Simulation summary

GGA-PBEsol run on In3AlN4 (P-43m), +2% (001) biaxial strain finished: theoretical minimum direct band gap = 0.373 eV
GGA-PBEsol run on NaCl-type scandium monoselenide, -1% (001) biaxial strain finished: DOS near EF (about ±0.2 eV) = 0.575 states/eV per atom, mean magnitude of the group velocity on the Fermi surface = 6.805 10⁵ m/s, strain energy = 3.147 meV atom⁻¹, mean in-plane stress (negative in compression) = -2.649 GPa
PET-OMat-S+D3(BJ) (machine-learned potential) run on zinc silicon nitride (ZnSiN2) (R-3m) finished: E_form = -0.53 eV per atom
HSE run on MoNi6Al (P4/mmm) finished: theoretical bandgap energy = 0.00 eV